Computed values

cluster of 5 In atoms on Ru(0001) precovered with 0.25 ML of O at hcp sites in a (2×2) pattern, unreacted with the surface
functional: DFT-PBEsol
remark: the same calculation in r2SCAN+rVV10 missed its lab check
energy of the heaped or upright form less the flat-lying form: 0.69 eV

the aqueous cleavage of the Ge-H bond of GeF3-H by F⁻, 3 further explicit waters, etchant at 1 mol/L, associative path
functional: PBE0-D3(BJ)/SMD//B3LYP-D4
remark: this method missed its lab check; no saddle was found, so a constrained structure stands in for it
Gibbs free energy difference ΔG at 25 °C of transition state 1 (Ge-O formation accompanied by H transfer) with respect to the sum of the isolated reactants: 52.4 kJ mol⁻¹

amorphous In-Ga-Zn oxide (In:Ga:Zn = 2:2:1), O atom (of a hydroxyl; neighbours Zn at 1.99 Å (which has 4 O), In at 2.17 Å (5 O), In at 2.59 Å (6 O); H at 1.010 Å; 1.01 Å from the defect) at interstitial H (charge +1; as a hydroxyl; nearest metals Zn at 2.4 Å, In at 2.6 Å, In at 2.7 Å, Zn at 2.8 Å and Ga at 2.9 Å)
functional: HSE06 on r2SCAN geometries
remark: such values missed their lab check; a learned potential made the glass
¹⁷O QCC (C_Q): -3.44 MHz
quadrupole asymmetry parameter η: 0.43

amorphous Ga-Zn oxide (Ga:Zn = 1:2), O atom (neighbours Ga at 1.85 Å (which has 3 O), Ga at 1.86 Å (4 O), Ga at 1.94 Å (4 O); 1.86 Å from the defect) at an O vacancy (charge +1; the missing O was bonded to 3 Ga; nearest metals Ga at 1.6 Å, Ga at 1.9 Å, Ga at 2.4 Å, Zn at 3.5 Å and Zn at 3.7 Å)
functional: HSE06 on r2SCAN geometries
remark: not checked against measurements; a learned potential made the glass; this form is never the stable one in HSE06
Fermi contact coupling A_iso of ¹⁷O: -76.0 MHz
principal ¹⁷O hyperfine coupling constant of smallest magnitude: -63.0 MHz
¹⁷O HFC tensor principal value of intermediate magnitude: -63.0 MHz
principal value of A(¹⁷O) with the largest magnitude: -102 MHz

Si_Ga at the 180° (10-10) domain wall in wurtzite GaN, the zigzag inversion boundary IDB*, charge +1, one defect per 99 Å² of wall, wall moving held flat
functional: r2SCAN+rVV10
remark: not checked against measurements
ΔE‡ for motion of the undefected domain wall, same area of wall: 3.439 eV

IGZO (P2/m), H–vacancy defect pair (Hᵢ–Va_Zn), Ga and Zn ordered in rows, charge -1, Cs symmetry, local vibrational mode: the 3rd highest of 3, a bend or wag of H across its bond to O
functional: HSE06 at r2SCAN's lattice
vibrational frequency in the harmonic approximation: 791 cm-1

2×1-reconstructed Si(001), otherwise Cl-terminated, reaction H* + H* → H2(g) (recombinative desorption) at the two atoms of one dimer (Si-H and Ge-H), 2.36 nm² cell
functional: ωB97M-V//r2SCAN+rVV10 with a CCSD(T) cluster correction
remark: not checked against measurements; other bonds change too; the surface rearranged as it relaxed
reaction energy to the separated products: 1.95 eV
surface reaction energy excluding product desorption: 1.85 eV
ΔE_des of the gaseous product: 0.10 eV

silver (Fm-3m), cleavage fracture on a (111) plane decorated with Ge_Ag substitutional defects, 3.42 Ge per nm² or 1 per 4 primitive cells of the plane, neutral cell, cut between atomic planes 2.37 Å apart
functional: DFT-r2SCAN
remark: not checked against measurements
relaxed cleavage energy (sum over both faces): 1.669 J/m²

pentamolybdenum trisilicide (I4/mcm)
functional: RPBE
remark: not checked against measurements
energy of formation of a Schottky defect per formula unit in the dilute limit: 8.96 eV
E_f of an antisite pair at infinite separation: 2.59 eV
Mo Frenkel pair formation energy for well-separated defects: 6.73 eV
Si Frenkel pair formation energy for well-separated defects: 6.01 eV

(001) SnF₄ surface, reaction Sn(SCH3)2* + F* + CH3SH(g) → Sn(SCH3)3* + HF(g) at a top Sn atom (originally bonded to 6 F), 1.65 nm² cell
functional: RPBE//r2SCAN+rVV10
remark: not checked against measurements; a state may be metastable
ligand-uptake reaction energy: 0.12 eV

hydroxylated β-Ga2O3(010), with 5.8 terminal OH and 5.8 bridging OH per nm², reaction O-H* + (O)2GaMe* → (O)3Ga* + CH4 (later ligand exchange; following O-H* + GaMe3 → O-GaMe2* + CH4 and then O-H* + O-GaMe2* → (O)2GaMe* + CH4; the grafted Ga is bonded to two O and two OH of the surface), 1.37 nm² cell
functional: r2SCAN+rVV10
net Bader charge of the reacting O atom at the saddle point: -1.29 e
net Bader charge of the reacting H atom at the saddle point: 0.42 e
net Bader charge of the reacting Ga atom at the saddle point: 1.92 e
net Bader charge of the reacting C atom at the saddle point: -0.46 e

gas-phase dissociative ionization e⁻ + Rh(acac)(CO) → Rh(CO)⁺ + acac + 2 e⁻, acac: acetylacetonato
functional: B2GP-PLYP-D3(BJ)//ωB97X-D3(BJ)
remark: not checked against measurements
0 K thermochemical threshold energy: 11.47 eV

isolated slab with 6 metal-atom layers built from bulk P21/c ZrO₂ in the (001) orientation, with 2 H2O taken up on each face per 27 Å² cell
functional: LDA on r2SCAN+rVV10 geometries
remark: not checked against measurements; sensitive to the arrangement of H
absolute difference in E_vac between the top and bottom surfaces: 0.01 eV

bare tungsten(110) versus amorphous SiO₂, OH coverage 4.1 nm⁻², initial uptake of HfCl4 after the inhibitor hexafluoroacetylacetone (enol) (100 Pa; a layer with a one-molecule gap in each cell wherever it stays), precursor at 10 Pa
functional: transition-state theory on rev-vdW-DF2//r2SCAN+rVV10 (no better than guessing on published processes)
remark: this method missed its lab check on sticking probabilities; first steps on ideal surfaces, not a film's selectivity; one patch of a glass that a learned potential made; the slab has a lower form; this approach missed its lab check on selectivity; uptake on W(110) may be too high
log10 of the ratio of the uptake rate on W(110) to that on SiO₂ at 150 °C: 0.1
log10 of the ratio of the uptake rate on W(110) to that on SiO₂ at 250 °C: 0.4
log10 of the ratio of the uptake rate on W(110) to that on SiO₂ at 350 °C: 0.7

dissociation of CClBr₂ into CClBr and Br in the gas phase
functional: ωB97M-V//ωB97X-D3(BJ)
remark: not checked against measurements
0 K bond dissociation energy: 2.17 eV

amorphous GaZnO_x (Ga/Zn = 1/1), Ga atom (neighbours O at 1.85, 1.87 and 1.90 Å; nearest metal Zn at 2.98 Å; 1.88 Å from the defect) with the most spin in its sphere at an O vacancy (charge +1; the missing O was bonded to 3 Ga; nearest metals Ga at 1.9 Å, Ga at 2.3 Å, Zn at 2.8 Å, Ga at 3.0 Å and Zn at 3.4 Å)
functional: DFT-r2SCAN
remark: not checked against measurements; a learned potential made the glass; this method's Ga and In couplings were 30 to 70% too small in two measured radicals; the isotropic part lacks core polarization; this form is never the stable one in HSE06
isotropic average Tr(A)/3 of the ⁶⁹Ga hyperfine tensor: 2802 MHz
⁶⁹Ga principal HFCC (smallest in magnitude): 2728 MHz
principal ⁶⁹Ga HFCC (middle in magnitude): 2729 MHz
⁶⁹Ga hyperfine coupling A_zz (largest-magnitude principal value): 2950 MHz

the gas-phase dissociation AlMe2(dmp) → AlMe2 + dmp, dmp: 3-dimethylaminopropyl
functional: r2SCAN-D4//ωB97X-D3(BJ)
remark: not checked against measurements
0 K bond dissociation energy: 4.07 eV

molybdenum (Im-3m), Heᵢ migration, path: the lowest for long-range travel
functional: DFT-r2SCAN
remark: the same calculation in PBEsol missed its lab check
lowest eigenvalue of the saddle-point elastic dipole tensor relative to the orientation-averaged ground state (positive for lattice expansion): -1.3 eV
intermediate principal component of the activation elastic dipole, saddle point minus orientation-averaged ground state (positive if it expands the crystal): 1.3 eV
max. principal value of the migration dipole tensor, transition state minus orientational average of the ground state (> 0 for expansion): 1.3 eV

amorphous Al2O3 with 7.2 OH per nm², Mo(CO)6 adsorbed on a full inhibitor layer of methanethiol (bound by MeSH + OH* → CH3S* + H2O; 4.5 per nm²), 1.11 nm² cell, gas at 10 Pa
functional: transition-state theory on rev-vdW-DF2//r2SCAN+rVV10
remark: not checked against measurements; one patch of a glass that a learned potential made; the slab has a lower form; with estimated vibrations
log10 θ_eq of the intact molecule at 250 °C, neglecting reactions: -8.1

the reaction CH2CH(CH2)O* → CH2CH(CH)O* + H* on Rh(211)
functional: rev-vdW-DF2
remark: this method missed its lab check
activation barrier relative to the adsorbed reactant: 0.31 eV

gaseous Ru(cod)(CO)2, name: dicarbonyl(1,5-cyclooctadiene)ruthenium
functional: B2GP-PLYP-D3(BJ)//ωB97X-D3(BJ)
remark: not checked against measurements
IP_vert: 7.79 eV
adiabatic IE: 6.77 eV
electron affinity at the fixed neutral geometry: 0.79 eV
adiabatic electron affinity (AEA): 1.12 eV
VDE of the anion: 1.55 eV

Rb2Au3Tl (Pmma), r2SCAN structure, axes a < b < c
functional: r2SCAN + Boltzmann transport with a constant relaxation time
remark: this method missed its lab check on Hall coefficients for a constant mean free path; the mean Hall coefficient's sign depends on the scattering that is assumed; so anisotropic that a polycrystal's value can lie far from the mean
ordinary Hall effect (OHE) coefficient in a weak a-axis magnetic field at 295 K (negative for electrons): -114 ×10⁻¹⁰ m³/C
ordinary low-field Hall coefficient R_H for B ∥ b at 295 K (negative for electrons): 79.8 ×10⁻¹⁰ m³/C
ordinary part of the weak-field Hall coefficient at 295 K for H//c (R_H < 0 if electron-like): 52.1 ×10⁻¹⁰ m³/C
ordinary ⟨R_H⟩ (295 K, B → 0, orientation average): 5.92 ×10⁻¹⁰ m³/C

CH₃CC* ⟶ CH₂CC* + H* at the Si-terminated (011) facet of PtSi (lattice constants b < a < c)
functional: RPBE//rev-vdW-DF2
remark: not checked against measurements
reaction energy E_rxn, non-interacting separate adsorbates: -0.01 eV

orthorhombic antipolar HfO₂ (space group No. 61, Pbca) containing titanium on 18.8% of its cation sites, stress-free, one quasi-random Hf26Ti6O64 cell
functional: r2SCAN+rVV10
remark: not checked against measurements
computed energy band gap (counting any defect levels): 3.0 eV